Simulation summary

Q: What does DFT (LDA) give for Y2InN3 (C2/m, No. 12) (remark: doubtful: it includes the strain energy of another functional's geometry)?
A: The energy of formation is -1.63 eV/atom.

Task: estimate the rev-vdW-DF2 result for Cd7S2Se5 (R3m, No. 160).
Answer: energy of formation -0.62 eV/atom

Q: What does DFT (LDA) give for Zr2InN (P63/mmc)?
A: The energy of formation is -1.47 eV/atom.

Q: What does PBE+U give for Ba2MoCrO6 (I4/mmm, No. 139)?
A: The energy of formation is -2.70 eV/atom.

Task: estimate the WC result for GaAl4P5 (Cm, No. 8) (remark: doubtful: it includes the strain energy of another functional's geometry).
Answer: energy of formation -0.56 eV/atom

Q: What does DFT (LDA) give for Ni4AuCuSn2 (R-3m, No. 166)?
A: The energy of formation is -0.17 eV/atom.

Q: What does DFT-PBEsol give for CaCu5-type LaCo5?
A: The energy of formation is 0.01 eV/atom.

Q: What does PET-MAD-S 1.6 (machine-learned potential) give for BHfN2Cl (I-4m2, No. 119)?
A: The energy of formation is -1.38 eV/atom.